First-principles data

Crystal, Space group, Method, Refractive index at 589 nm (across c), Refractive index at 589 nm (along c)
ZnMoF6, No. 163, r²SCAN+U shifted to the HSE06 gap, 1.64, 1.67